compound, space group, case, theory, remark, result
reaction HfCp2Cl2* → HfCpCl2* + (Cp)* on Si-terminated HfSi(210) (axes b < c < a), -, -, RPBE//rev-vdW-DF2, this method puts whole depositions too far uphill, "surface reaction energy ΔE, each adsorbate in its own cell -0.76 eV"
a 3-atom Pd cluster on β-Si3N4(10-10) with 4.5 NH2 and 4.5 NH per nm², -, unreacted with the surface, PBEsol, the same calculation in r2SCAN+rVV10 missed its lab check; may include a change of the surface itself; the flat form isn't level, E_upright/heaped − E_flat -0.12 eV
V_O defect in the interface region of a-HfO₂ on a-In₂O₃, -, "1.0 Å into the amorphous HfO2 from interface 1, at a site bonded to 3 Hf + 1 In", HSE06, one site in one model; one charge is only metastable; not converged with the cell's size; a lower structure may be missing; this method missed its lab check; includes rebonding, "offset ΔQ of the potential energy minima in the configuration coordinate diagram, +2/0 20.6 amu^½ Å"
reaction Al(Cp)* → Al* + (Cp)* on Al-terminated Ni2Al3(10-11), -, -, harmonic transition-state theory on rev-vdW-DF2, this method missed its lab check on barriers, "lg(k_fwd/s⁻¹) at 200 °C 9.8; lg(k_fwd/s⁻¹) at 300 °C 10.1; lg(k_fwd/s⁻¹) at 400 °C 10.4; log10(k_rev/s⁻¹) at 300 °C, per site at unit coverages 4.5; log₁₀ of the surface reaction probability per collision from the gas phase at 300 °C 0.0"
α-AlF3(01-12) at its fivefold site, -, "ligand transfer F* + SiCl4 → Cl* + SiFCl3, which hands Cl to a top Al atom (originally bonded to 5 F; already with 1 Cl in place of as many F), 1.92 nm² cell", rev-vdW-DF2//r²SCAN+rVV10, not checked against measurements, adsorption energy of the unreacted molecule (negative = exothermic) -0.53 eV
α-cristobalite SiO₂(101) with a single-silanol density of 4.9 nm⁻², -, "gain peak (mostly the O-H stretch of hydrogen-bonded OH bonded to Si) in the infrared difference spectrum (after less before, reacting groups only, field normal to the surface, 20 cm-1 line width) of the step B-O-H* + HfCl4 → B-O-HfCl3* + HCl (earlier: BCl3 binds at O-H and loses Cl as HCl, then H2O replaces the grafted group's Cl with OH, releasing HCl (twice)), 1.6 nm² cell", r²SCAN+rVV10, such values missed their lab check in r2SCAN+rVV10; the product may have lower forms, harmonic vibrational wavenumber ν̃ 3373 cm-1
gallium(III) antimonide, -, "gallium-on-antimony antisite, net spin 1 μB at charge -1 and 0 μB at charge -2", HISS, such values missed their lab check, "1D effective phonon energy ħΩ, charge -1, -1/-2 CCD 12 meV; Franck–Condon shift dFC in charge state -2, from the geometry of charge state -1 0.17 eV; Huang–Rhys factor on the q = -2 potential energy surface, starting from the q = -1 structure 9.5; 1D effective phonon energy ħΩ, charge -2, -1/-2 CCD 18 meV; emission FWHM at 0 K for electron capture in charge state -1 0.14 eV"
GaAl3P4, P-43m, "Ni on Al's site, an ordered alloy", r²SCAN with HSE06 band edges, less sure for a partly filled d or f shell; this method missed its lab check, (0/-1) thermodynamic transition level above the valence band edge 1.00 eV; (0/-1) thermodynamic transition level below the conduction band edge 1.31 eV
a Si dangling bond (backed by two Si and one O) with added CH3 near the interface of SiO2 on Si0.75Ge0.25(001) strained to Si, -, 0.8 Å into the Si0.75Ge0.25 from interface 2, r2SCAN, one site in one model; its depth differs with its charge; this method missed its lab check, "C-H bond distance, charge state 0 1.086 Å; carbon–hydrogen harmonic stretching wavenumber, charge state 0 3137 cm-1; anharmonic C-H stretch vibration wavenumber, q = 0 3024 cm-1; harmonic vibrational frequency of the C-D stretch, charge 0 2303 cm-1; anharmonic C–D stretching-mode wavenumber (q = 0) 2242 cm-1"
AlEt3 adsorbed on bare GaAs(110), -, "coverage 0.74 per nm², intact", RPBE-D3//r²SCAN+rVV10, "the same calculation in r2SCAN+rVV10 missed its lab check; partly dissociated, with a bond stretched by over 18%; counts from the monomer, though the vapour can be largely dimers", adsorption energy E_ads (negative = exothermic) -1.24 eV
hafnium(IV) carbide, Fm3̄m, "vacancy-mediated migration of antimony, on Hf's site, paired with a vacancy of Hf", RPBE on r²SCAN geometries, not checked against measurements; a lower path may be missing; activation energies built on it missed their lab check, "migration energy for three-dimensional diffusion 5.31 eV; highest transition-state energy among the impurity hops, referenced to the ground-state impurity–vacancy complex 2.82 eV"
ligand-exchange pathway from SnH(CH₃)₃ + SiH₄ to SnH₂(CH₃)₂ + SiH₃CH₃ in the gas phase, -, -, r²SCAN-D4//ωB97X-D3(BJ), not checked against measurements, ΔHr(T = 298 K) -18.5 kJ/mol